Calculated properties

Cl2 adsorbed on α-cristobalite SiO2(101) with 4.9 F per nm² (coverage 0.61 per nm², intact) was studied in r²SCAN+rVV10, where its shortest nonbonded distance from adsorbate Cl to surface Si equals 3.66 Å and its largest change in Cl-Cl bond length on adsorption equals 0.002 Å.